Computed values

Formula; Symmetry; Method; Remark; Enthalpy of formation [eV atom⁻¹]
SrSnS2F; P4/nmm; HSE06; doubtful: it includes the strain energy of another functional's geometry; -1.8
Lu6PS4; Cmcm; HSE06; -; -1.7
Sc2NbB6; P6/mmm; PBEsol; -; -1.0
V5Ru2Fe; I4/mmm; HSE06; doubtful: it includes the strain energy of another functional's geometry; -0.2
TiPdGe; P63mc; r²SCAN; -; -0.7
perovskite bismuth indate; Pna21; MACE-MPA-0 (machine-learned potential); -; -1.5
MgLa2; Cmcm; HSE06; doubtful: it includes the strain energy of another functional's geometry; -0.1
ordered FeSi0.75Ge1.25; C2; optPBE-vdW; -; 0.0